Calculated properties

Ni<sub>2</sub>NBr (space group P-6m2, hexagonal) was studied in DFT (PBE), where its average DOS within approximately ±0.2 eV of the Fermi level equals 1.035 states/eV per atom, its ⟨v<sub>F</sub>⟩ equals 2.054 10⁵ m/s and its largest single-site spin moment (m<sub>max</sub>) equals 0.000 μB.
Ag<sub>6</sub>AlAs (space group Pmm2, orthorhombic) was studied in DFT-LDA, where its computed VBM–CBM gap equals 0.00 eV.
Within PET-OMAD-S (machine-learned potential), Ge<sub>7</sub>Sn (space group P3m1, trigonal) (+3% biaxial strain in the (0001) plane) is found to have a strain energy of 16.33 meV/atom and an average in-plane stress (tensile positive) of 3.377 GPa.
Within DFT (PBEsol), BeLa<sub>2</sub>As<sub>2</sub>Te (space group P-6m2, hexagonal) is found to have an atomic volume of 32.8 Å³/atom.